amorphous InGaZnO4, O atom (bonded to 1 In and 3 Zn; 2.86 Å from the defect) at an O vacancy (charge +2; the missing O was bonded to 1 Ga and 2 Zn; nearest metals Zn at 1.9 Å, Ga at 2.1 Å, Zn at 2.6 Å, Zn at 2.8 Å and Zn at 3.3 Å); LAK on r²SCAN geometries (remark: such values missed their lab check; a learned potential made the glass; the sign means little, as η is near 1); ¹⁷O quadrupole coupling C_Q (eQV_zz/h): 1.79 MHz